Computed values

C diffusion along the Σ9 (111)/(-1-15)[1-10] asymmetric tilt grain boundary in fcc Cu / PBEsol (remark: the same calculation in r2SCAN missed its lab check; metastable, as the host can rebuild around the defect) / segregation energy from its most stable site in bulk Cu (negative if bound) -0.70 eV